Computed values

Mg$_{6}$ScY in P4/mmm by r²SCAN → ε$_{2}$ at 0.5 eV excluding the intraband (Drude) term 13, ε$_{2}$ at 0.75 eV excluding the intraband (Drude) term 25, ε$_{2}$ at 1 eV excluding the intraband (Drude) term 44, ε$_{2}$ at 1.25 eV excluding the intraband (Drude) term 39, ε$_{2}$ at 1.5 eV excluding the intraband (Drude) term 23, ε$_{2}$ at 2 eV excluding the intraband (Drude) term 19
Sc3SiTe2 in C2/m by r²SCAN → ε$_{2}$ at 3 eV excluding the intraband (Drude) term 10, ε$_{2}$ at 5 eV excluding the intraband (Drude) term 7.8
PdSe in P63/mmc by r²SCAN → ε$_{2}$ at 0.5 eV excluding the intraband (Drude) term 164, ε$_{2}$ at 0.75 eV excluding the intraband (Drude) term 58, ε$_{2}$ at 1 eV excluding the intraband (Drude) term 35, ε$_{2}$ at 1.25 eV excluding the intraband (Drude) term 20, ε$_{2}$ at 1.5 eV excluding the intraband (Drude) term 16, ε$_{2}$ at 2 eV excluding the intraband (Drude) term 11
AlInRh$_{2}$Fe$_{2}$Ti$_{2}$ in P-4m2 by r²SCAN → ε$_{2}$ at 0.5 eV excluding the intraband (Drude) term 51, ε$_{2}$ at 0.75 eV excluding the intraband (Drude) term 42, ε$_{2}$ at 1 eV excluding the intraband (Drude) term 34, ε$_{2}$ at 1.25 eV excluding the intraband (Drude) term 30, ε$_{2}$ at 1.5 eV excluding the intraband (Drude) term 22, ε$_{2}$ at 2 eV excluding the intraband (Drude) term 18